First-principles data

formula; symmetry; system; functional; remark; net magnetization [μB/atom]; measured
Y2VAu3; R-3m; -; rMS-RPBEl; -; 0.62; -
Co5Al; Amm2; -; DFT (LDA); -; 1.08; -
beta-Co2As2O7; C2/m; at 10 GPa; HISS; -; 0.55; -
Fe2Gd; Fd-3m; -; DFT-PBEsol; not the ground state; 3.36; saturation moment per atom 1.18 μB (C15 Laves phase)
V2SSe2Te; P3m1; -; r2SCAN+rVV10; -; 0.40; -
NiPt2Mo; P4/mmm; -; r2SCAN+rVV10; -; 0.50; -
HfFe4Pd; F-43m; +6.75% shear strain between [110] and [001]; TM; -; 1.46; -
MnB2; Cmmm; -; HISS; "not the ground state; doubtful: it relaxed to a cell whose proportions differ from the given one's by over 8%"; 1.39; MnB2 (AlB2 type, P6/mmm): saturation moment per atom 0.0833 μB (bulk magnetic measurements)
LaCoP; I41md; on the lattice of LaRhP; DFT (LDA); -; 0.00; -
CuNi; P-6m2; same cell size and shape as PdCu; DFT-PBEsol; -; 0.14; -
LiFeF6; R-3; on the lattice of LiOsF6; LAK; -; 0.38; -
Fe2YGe2; I4/mmm; -; DFT-HSE06; doubtful: it relaxed to a cell whose proportions differ from the given one's by over 8%; 1.14; -
TiV2S4Se2; P-3m1; -; HISS; -; 0.26; -
InMn2Hf3; Cmmm; same cell size and shape as Hf3Ti2In; DFT-HSE06; -; 1.03; -
BaOsRuO6; P312; -; DFT-HSE06; doubtful; 0.00; -
PdNi4; I4/m; -; AM05; -; 0.59; -
TiV; Cmmm; on the lattice of TiNb; r2SCAN-L; -; 1.37; -
AgNi3N; Pm-3m; under biaxial strain of +3% in the (001) plane, other dimensions fixed; DFT-r2SCAN; -; 0.27; -
MgLu2CoO6; R-3; -; DFT-r2SCAN; -; 0.10; -
OsFrF6; R-3m; -; DFT-PBEsol; -; 0.38; -
YCrF6; R-3; on the lattice of BiCrF6; r2SCAN+rVV10; -; 0.38; -
Ta2MnVPt4; Cmmm; -; AM05; -; 0.29; -
MoCs2OBr5; I4mm; under biaxial strain of +3% in the (001) plane, other dimensions fixed; DFT-HSE06; -; 0.11; -
Mn3Si; P6_3/mmc; same cell size and shape as Mn3Ge; DFT-r2SCAN; -; 2.59; -